Computed values

DFT-r2SCAN gives a metal with a share of the trapped electrons at interstitial H (charge -1; with two electrons trapped on metals) in amorphous In-Zn oxide (In:Zn = 1:1) (remark: such values missed their lab check, which had only other elements; a learned potential made the glass; most sites may ionize in a larger cell; some sites aren't minima in HSE06; most sites include a lasting rearrangement of the glass; most sites are probably less stable than at charge +1) a size of the quadrupole coupling C_Q of ¹¹⁵In (mean over 38 sites where that is In) of 260 MHz, a size of the quadrupole coupling C_Q of ¹¹⁵In (lowest of 38 sites where that is In) of 98 MHz, a size of the quadrupole coupling C_Q of ¹¹⁵In (highest of 38 sites where that is In) of 425 MHz, a scatter (1σ) of the size of the quadrupole coupling C_Q of ¹¹⁵In (over 38 sites where that is In) of 83 MHz, a size of the quadrupole coupling C_Q of ¹¹⁵In (mean over the 12 sites where it's bonded to 3 O) of 302 MHz and a size of the quadrupole coupling C_Q of ¹¹⁵In (mean over the 19 sites where it's bonded to 4 O) of 243 MHz.